DFT results

tetragonal O4SbSc (space group I-4), Cd substituting for Sc, 1/8 substitution by DFT (PBE) (remark: doubtful: it includes the strain energy of another functional's geometry) -> substitution energy E_sub 8.32 eV
orthorhombic CoMnNiPd (space group Pmm2) by BLYP -> theoretical energy band gap 0.00 eV
trigonal Ag5O6Pb2 (space group P-31m), N substituting for O, N doping level: 16.7% by DFT (PBE) (remark: doubtful) -> D(E) averaged from about 0.4 eV below to about 0.4 eV above E_F 0.131 states/eV per atom
Bi3SSb3Se8, 2D sheet by LAK -> conduction band minimum below the vacuum level 4.68 eV